Simulation summary

| Formula | Case | Theory | Remark | Result |
|---|---|---|---|---|
| S in place of one Ti atom 1.3 Å below the Al-terminated Al3Ti(110) surface | S relaxes off the site | r²SCAN+rVV10 on rescaled rev-vdW-DF2 geometries | the same calculation in rev-vdW-DF2 missed its lab check on pure metals; metastable, as the impurity lies lower away from the site | S-for-Ti substitutional energy with μ(S) = E(H$_2$S, gas) − E(H$_2$, gas) and μ(Ti) = E(solid Ti) per atom 1.37 eV; segregation energy relative to the equivalent site 4.0 Å below the surface (negative if this site is favored) -0.47 eV |
| substitutional Sb impurity at a lattice site 1.8 Å beneath the (100) surface of Ir | - | BEEF-vdW on rescaled rev-vdW-DF2 geometries | the same calculation in rev-vdW-DF2 missed its lab check on pure metals; the real surface reconstructs, unlike this one; metastable, as the impurity lies over 1 eV lower away from the site | E$_{form}$(Sb_Ir) with respect to SbH$_3$(g) − 3/2 H$_2$(g) and solid Ir -0.27 eV; segregation energy relative to the equivalent site 3.8 Å below the surface (negative if this site is favored) -0.09 eV |
| P in place of one Ti atom in the top plane of the Si/Ti-terminated C54-TiSi2(131) surface | axes a < b < c | r²SCAN+rVV10 on rescaled rev-vdW-DF2 geometries | the same calculation in rev-vdW-DF2 missed its lab check on pure metals; metastable, as the impurity lies lower away from the site | E$_{form}$(P_Ti) with respect to PH$_3$(g) − 3/2 H$_2$(g) and solid Ti 1.16 eV; segregation energy relative to the equivalent site 4.6 Å below the surface (negative if this site is favored) -2.72 eV |
| Ag in place of one Nb atom in the top plane of the Nb(110) surface | - | r²SCAN+rVV10 on rescaled rev-vdW-DF2 geometries | the same calculation in rev-vdW-DF2 missed its lab check on pure metals | formation energy of substitutional Ag on the Nb site (referenced to the elemental solids) -0.05 eV; segregation energy relative to the equivalent site 4.6 Å below the surface (negative if this site is favored) -0.55 eV |
| substitutional Ge impurity at a lattice site 3.6 Å beneath the (100) surface of Cu | - | rev-vdW-DF2 | this method missed its lab check on pure metals | formation energy of substitutional Ge on the Cu site (referenced to the elemental solids) 0.01 eV; segregation energy relative to the equivalent site 5.4 Å below the surface (negative if this site is favored) 0.02 eV |
| substitutional Ga at a lattice site 4.0 Å below the ferromagnetic Ni(111) surface | - | RPBE on rescaled rev-vdW-DF2 geometries | the same calculation in rev-vdW-DF2 missed its lab check on pure metals | ΔE for host + GaH$_3$(g) → host with Ga replacing one Ni + 3/2 H$_2$(g) + Ni(s, ferromagnetic) -2.04 eV |
| Ge in place of one Mo atom 3.0 Å below the Mo(100) surface | - | r²SCAN+rVV10 on rescaled rev-vdW-DF2 geometries | the same calculation in rev-vdW-DF2 missed its lab check on pure metals | formation energy of substitutional Ge on the Mo site (referenced to the elemental solids) -0.10 eV; segregation energy relative to the equivalent site 4.6 Å below the surface (negative if this site is favored) -0.47 eV |
| Mg in place of one Ir atom 2.3 Å below the Al/Ir-terminated IrAl(110) surface | - | RPBE on rescaled rev-vdW-DF2 geometries | the same calculation in rev-vdW-DF2 missed its lab check on pure metals | formation energy of substitutional Mg on the Ir site (referenced to the elemental solids) 1.22 eV; segregation energy relative to the equivalent site 4.4 Å below the surface (negative if this site is favored) -0.63 eV |
| Pt-doped stepped Ru(10$\bar{1}$5) (one dopant atom on the Ru site 0.8 Å below the surface) | - | BEEF-vdW on rescaled rev-vdW-DF2 geometries | the same calculation in rev-vdW-DF2 missed its lab check on pure metals | formation energy of substitutional Pt on the Ru site (referenced to the elemental solids) -0.49 eV; segregation energy relative to the equivalent site 3.9 Å below the surface (negative if this site is favored) -0.53 eV |
| In in place of one Si atom in the top plane of the Si-terminated tetragonal WSi2(112) surface | - | BEEF-vdW on rescaled rev-vdW-DF2 geometries | the same calculation in rev-vdW-DF2 missed its lab check on pure metals | E$_{form}$(In_Si) with respect to InH$_3$(g) − 3/2 H$_2$(g) and solid Si -2.20 eV; segregation energy relative to the equivalent site 4.4 Å below the surface (negative if this site is favored) -2.78 eV |
| Cu in place of one Si atom 2.1 Å below the Ru/Si-terminated CsCl-type RuSi(110) surface | - | BEEF-vdW on rescaled rev-vdW-DF2 geometries | the same calculation in rev-vdW-DF2 missed its lab check on pure metals | formation energy of substitutional Cu on the Si site (referenced to the elemental solids) 1.56 eV; segregation energy relative to the equivalent site 4.2 Å below the surface (negative if this site is favored) 0.22 eV |
| Cu-substituted NiAl(110) (one Al replaced in the terminating Al/Ni plane) | - | RPBE on rescaled rev-vdW-DF2 geometries | the same calculation in rev-vdW-DF2 missed its lab check on pure metals | formation energy of substitutional Cu on the Al site (referenced to the elemental solids) 1.18 eV; segregation energy relative to the equivalent site 4.2 Å below the surface (negative if this site is favored) 0.13 eV |
| substitutional C at a lattice site 4.0 Å below the ferromagnetic Co(0001) surface | C relaxes off the site | r²SCAN+rVV10 on rescaled rev-vdW-DF2 geometries | the same calculation in rev-vdW-DF2 missed its lab check on pure metals | formation energy of substitutional C from gaseous CH$_4$, yielding 2 H$_2$(g) and ferromagnetic bulk Co 4.07 eV |
| substitutional W on one Si site 6.1 Å below the Si-terminated CoSi$_2$(111) surface | - | BEEF-vdW on rescaled rev-vdW-DF2 geometries | the same calculation in rev-vdW-DF2 missed its lab check on pure metals; the thin clean slab is slightly more stable with its upper planes slid | formation energy of substitutional W on the Si site (referenced to the elemental solids) 0.90 eV |
| substitutional F on one Si site 2.5 Å below the Si-terminated (112) surface of tetragonal MoSi$_2$ | - | rev-vdW-DF2 | this method missed its lab check on pure metals | substitution energy ΔE$_{sub}$ (F source: HF gas minus 0.5 H$_2$, Si sink: solid Si) 3.08 eV; segregation energy relative to the equivalent site 4.4 Å below the surface (negative if this site is favored) -0.27 eV |
| Cu_Ti point defect 1.3 Å beneath the Al-terminated (110) surface of γ-TiAl | indices of the four-atom cell | rev-vdW-DF2 | this method missed its lab check on pure metals | formation energy of substitutional Cu on the Ti site (referenced to the elemental solids) 0.55 eV; segregation energy relative to the equivalent site 4.2 Å below the surface (negative if this site is favored) 0.02 eV |
| Br-substituted RuAl(110) (one Al replaced in the terminating Al/Ru plane) | Br relaxes off the site | BEEF-vdW on rescaled rev-vdW-DF2 geometries | the same calculation in rev-vdW-DF2 missed its lab check on pure metals | substitution energy ΔE$_{sub}$ (Br source: HBr gas minus 0.5 H$_2$, Al sink: solid Al) 1.12 eV; segregation energy relative to the equivalent site 4.2 Å below the surface (negative if this site is favored) -3.60 eV |
| Sn in place of one Si atom 3.1 Å below the Si-terminated PtSi(011) surface | axes b < a < c | rev-vdW-DF2 | this method missed its lab check on pure metals | impurity formation energy E$_{form}$ for Sn in place of Si, relative to the elemental solids α-Sn and Si 0.90 eV; segregation energy relative to the equivalent site 5.1 Å below the surface (negative if this site is favored) -0.01 eV |
| Sb in place of one N atom 4.3 Å below the TiN(100) surface | - | rev-vdW-DF2 | this method missed its lab check on pure metals; run without spin, though it may be magnetic | substitution energy (Sb taken from gaseous SbH3 minus 3/2 H2, N returned to gaseous NH3 minus 3/2 H2) 9.07 eV |
| Mo in place of one Ta atom 0.8 Å below the Si-terminated TaSi2(10-12) surface | - | r²SCAN+rVV10 on rescaled rev-vdW-DF2 geometries | the same calculation in rev-vdW-DF2 missed its lab check on pure metals | formation energy of substitutional Mo on the Ta site (referenced to the elemental solids) -0.05 eV; segregation energy relative to the equivalent site 4.2 Å below the surface (negative if this site is favored) -0.25 eV |
| single Ga-for-Si substitution 3.1 Å beneath the terminating Ni layer of δ-Ni$_2$Si(100) | axes b < a < c | rev-vdW-DF2 | this method missed its lab check on pure metals; the clean slab may be magnetic | E$_{form}$(Ga_Si) with respect to GaH$_3$(g) − 3/2 H$_2$(g) and solid Si -0.84 eV |
| Al in place of one Si atom 4.6 Å below the Si-terminated NiSi2(111) surface | - | BEEF-vdW on rescaled rev-vdW-DF2 geometries | the same calculation in rev-vdW-DF2 missed its lab check on pure metals | formation energy of substitutional Al on the Si site (referenced to the elemental solids) -0.78 eV |
| single Ni-for-Rh substitution 0.2 Å under the mixed Al–Rh termination of RhAl(110) | - | RPBE on rescaled rev-vdW-DF2 geometries | the same calculation in rev-vdW-DF2 missed its lab check on pure metals | energy of substituting an atom from ferromagnetic solid nickel for rhodium, with the removed atom going to solid rhodium 0.81 eV; segregation energy relative to the equivalent site 4.3 Å below the surface (negative if this site is favored) -0.28 eV |
| As in place of one Cu atom 3.5 Å below the Al-terminated θ-CuAl2(001) surface | - | BEEF-vdW on rescaled rev-vdW-DF2 geometries | the same calculation in rev-vdW-DF2 missed its lab check on pure metals | E$_{form}$(As_Cu) with respect to AsH$_3$(g) − 3/2 H$_2$(g) and solid Cu 0.71 eV |